Simulation summary

When Y₂Si₂O₇ (#11) is calculated with DFT (PBE), the direction-averaged hole mass mh (harmonic mean) is 4.258 mₑ.
When AlMgNaO₃ (#15) is calculated with DFT (r2SCAN) (remark: doubtful), the direction-averaged hole mass mh (harmonic mean) is 2.027 mₑ.